Formula & Case & Functional & Remark & Core-level C 1s binding-energy shift (relative to C bonded to H, O and 2 C in gaseous iPrOH, after adding the adsorbate-free surface's work function) [eV] \\
\hline
adsorbate-free Ru(0001) & C atom (bonded to H, O and 2 C) of intact adsorbed iPrOH, coverage 0.99 per nm² & RPBE ΔSCF on r²SCAN+rVV10 geometries & not checked against measurements & -1.07 \\